Calculated properties

At the DFT (PBEsol) level, Pt₂Co₄IrPd in P2/c, monoclinic (superlattice with 2/2 periodicity) shows a mean distance from Ir to its 12 nearest neighbours of 2.617 Å and a mean distance from Pd to its 12 nearest neighbours of 2.631 Å.